Simulation summary

At the r²SCAN-D4//ωB97X-D3(BJ) level, dissociative electron ionisation of an isolated HfCl2(NH3) molecule into HfCl2⁺, neutral NH3 and 2 outgoing electrons (remark: not checked against measurements) shows a thermochemical onset at 0 K of 8.28 eV.
According to r²SCAN-D4//ωB97X-D3(BJ), the SbCl2⁺ + SH⁻ channel in the electron-impact ion-pair dissociation of gas-phase SbCl2(SH) (remark: not checked against measurements) has a thermochemical onset at 0 K of 8.67 eV.
According to ωB97M-V//ωB97X-D3(BJ), the gas-phase ion-pair formation e⁻ + MnCp(OH) → MnCp⁺ + OH⁻ + e⁻ (remark: not checked against measurements) has a thermochemical onset at 0 K of 9.16 eV.
According to B2GP-PLYP-D3(BJ)//ωB97X-D3(BJ), the gas-phase dissociative electron attachment e⁻ + Ga(NHMe) → Ga⁻ + NHMe (remark: not checked against measurements; an atom's spin-orbit lowering may be too small) has a thermochemical onset at 0 K of 3.22 eV.
According to B2GP-PLYP-D3(BJ)//ωB97X-D3(BJ), S⁺ fragment ion production via e⁻ + IrS2 → IrS + S⁺ + 2e⁻ in the gas phase (remark: not checked against measurements) has a thermochemical onset at 0 K of 14.42 eV.
According to B2GP-PLYP-D3(BJ)//ωB97X-D3(BJ), the gas-phase dissociative electron attachment e⁻ + nPr → C2H5 + CH2⁻ (parent molecule: propyl radical) (remark: not checked against measurements) has a thermochemical onset at 0 K of 3.56 eV.
At the PBE0-D3(BJ)//ωB97X-D3(BJ) level, the gas-phase DI channel e⁻ + AlF3(C2H4) → 2e⁻ + AlF2(C2H4)⁺ + F (remark: not checked against measurements) shows a thermochemical onset at 0 K of 13.47 eV.
According to ωB97M-V//ωB97X-D3(BJ), the gas-phase DI channel e⁻ + NbO(OH)2 → 2e⁻ + Nb(OH)2⁺ + O (remark: not checked against measurements; unsure, as CCSD(T) disagrees) has a thermochemical onset at 0 K of 14.11 eV.
According to B2GP-PLYP-D3(BJ)//ωB97X-D3(BJ), the gas-phase ion-pair formation e⁻ + MoCl2(NMe2) → MoCl2⁻ + NMe2⁺ + e⁻ (remark: not checked against measurements; a ground state's spin is unsure; the ion is taken intact, though it has a lower isomer) has a thermochemical onset at 0 K of 10.00 eV.
According to CCSD(T)//ωB97X-D3(BJ), the gas-phase dissociative electron attachment e⁻ + BOF → BO⁻ + F (remark: not checked against measurements) has a thermochemical onset at 0 K of 4.31 eV.
According to PBE0-D3(BJ)//ωB97X-D3(BJ), the gas-phase ion-pair formation e⁻ + BH(NMe2)2 → BH(NMe2)⁺ + NMe2⁻ + e⁻ (remark: not checked against measurements) has a thermochemical onset at 0 K of 10.73 eV.
According to B2GP-PLYP-D3(BJ)//ωB97X-D3(BJ), O⁺ fragment ion production via e⁻ + AsO2F → AsOF + O⁺ + 2e⁻ in the gas phase (remark: not checked against measurements) has a thermochemical onset at 0 K of 16.24 eV.
At the CCSD(T)//ωB97X-D3(BJ) level, the gas-phase dissociative ionization e⁻ + MeCpH → C6H7⁺ (SMILES [CH2]C1=CC=CC1) + H + 2 e⁻ (parent molecule: 1-methylcyclopentadiene) shows a thermochemical onset at 0 K of 10.48 eV.
At the PBE0-D3(BJ)//ωB97X-D3(BJ) level, the gas-phase dissociative electron attachment e⁻ + SiF(SH) → SiF⁻ + SH (remark: not checked against measurements) shows a thermochemical onset at 0 K of 2.77 eV.
At the ωB97M-V//ωB97X-D3(BJ) level, the gas-phase dissociative electron attachment e⁻ + GaMe(OSiH3) → Ga(OSiH3)⁻ + CH3 (remark: not checked against measurements) shows a thermochemical onset at 0 K of 0.82 eV.
According to B2GP-PLYP-D3(BJ)//ωB97X-D3(BJ), the gas-phase dissociative ionization e⁻ + SiMe3(iPr) → SiMe3 + iPr⁺ + 2 e⁻ (remark: not checked against measurements) has a thermochemical onset at 0 K of 10.87 eV.
According to ωB97M-V//ωB97X-D3(BJ), the dissociative attachment of a free electron to CoH2 (gas phase, products CoH⁻ and H) (remark: not checked against measurements; a ground state's spin is unsure) has a thermochemical onset at 0 K of 1.85 eV.
At the r²SCAN-D4//ωB97X-D3(BJ) level, the fragmentation of an isolated In(OH)2 molecule into In(OH)⁻ and OH upon electron attachment (remark: not checked against measurements) shows a thermochemical onset at 0 K of 1.66 eV.
According to PBE0-D3(BJ)//ωB97X-D3(BJ), the gas-phase dissociative ionization e⁻ + C3H6 → allyl⁺ + H + 2 e⁻ (parent molecule: propene, allyl: allyl radical) has a thermochemical onset at 0 K of 11.71 eV.
At the B2GP-PLYP-D3(BJ)//ωB97X-D3(BJ) level, the gas-phase dissociative electron attachment e⁻ + InMe2(OSiMe3) → InMe(OSiMe3)⁻ + CH3 (remark: not checked against measurements) shows a thermochemical onset at 0 K of 0.64 eV.
At the ωB97M-V//ωB97X-D3(BJ) level, the gas-phase dissociative electron attachment e⁻ + Al(C5Me5)Me → AlMe + C5Me5⁻ (remark: not checked against measurements) shows a thermochemical onset at 0 K of 0.52 eV.
At the r²SCAN-D4//ωB97X-D3(BJ) level, the gas-phase ion-pair formation e⁻ + SiBr(NMe2)3 → Si(NMe2)3⁺ + Br⁻ + e⁻ (remark: not checked against measurements) shows a thermochemical onset at 0 K of 5.94 eV.
At the ωB97M-V//ωB97X-D3(BJ) level, the fragmentation of an isolated CF3CF2CH3 molecule into CH3CF2⁻ and CF3 upon electron attachment (parent molecule: 1,1,1,2,2-pentafluoropropane) (remark: not checked against measurements) shows a thermochemical onset at 0 K of 3.41 eV.
At the ωB97M-V//ωB97X-D3(BJ) level, the fragmentation of an isolated ScCl3(C2H4) molecule into ScCl3⁻ and C2H4 upon electron attachment (remark: not checked against measurements) shows a thermochemical onset at 0 K of -1.10 eV.
According to r²SCAN-D4//ωB97X-D3(BJ), the gas-phase dissociative ionization e⁻ + Nb(O)Me3 → NbMe3⁺ + O + 2 e⁻ (remark: not checked against measurements) has a thermochemical onset at 0 K of 14.44 eV.
At the PBE0-D3(BJ)//ωB97X-D3(BJ) level, the gas-phase dissociative ionization e⁻ + ScCl3 → ScCl2 + Cl⁺ + 2 e⁻ (remark: not checked against measurements) shows a thermochemical onset at 0 K of 18.17 eV.
According to CCSD(T)//ωB97X-D3(BJ), dissociative electron ionisation of an isolated ZnCl2(NH3) molecule into ZnCl2⁺, neutral NH3 and 2 outgoing electrons (remark: not checked against measurements) has a thermochemical onset at 0 K of 12.62 eV.
According to ωB97M-V//ωB97X-D3(BJ), the dissociative attachment of a free electron to SeO2F (gas phase, products SeOF⁻ and O) (remark: not checked against measurements) has a thermochemical onset at 0 K of 0.60 eV.
At the CCSD(T)//ωB97X-D3(BJ) level, the gas-phase dissociative ionization e⁻ + YHEt2 → YHEt + C2H5⁺ + 2 e⁻ (remark: not checked against measurements) shows a thermochemical onset at 0 K of 10.98 eV.
At the ωB97M-V//ωB97X-D3(BJ) level, the gas-phase dissociative electron attachment e⁻ + HfEt(NMe2)3 → Hf(NMe2)3⁻ + C2H5 (remark: not checked against measurements) shows a thermochemical onset at 0 K of 3.18 eV.
According to ωB97M-V//ωB97X-D3(BJ), the gas-phase dissociative ionization e⁻ + V(O)H → VH + O⁺ + 2 e⁻ (remark: not checked against measurements) has a thermochemical onset at 0 K of 19.95 eV.
According to PBE0-D3(BJ)//ωB97X-D3(BJ), the gas-phase electron-impact dissociative ionization Mg(SH) + e⁻ → SH⁺ + Mg + 2e⁻ (remark: not checked against measurements) has a thermochemical onset at 0 K of 12.44 eV.